Simulation summary

We ran RPBE//r2SCAN+rVV10 on a neutral S atom on Si's site in hydrogen-covered Si(001) (2×1 reconstruction, lateral strain −3.0%) (simulation cell of area 2.22 nm²) (remark: r2SCAN+rVV10 missed its lab check; a carrier lies partly on the slab's underside; includes a rearrangement of the surface; the dopant has lost some of that site's bonds) and found that its segregation energy from the ninth atomic layer to the fourth atomic layer (between the dimer rows) (negative if favourable) is -0.26 eV.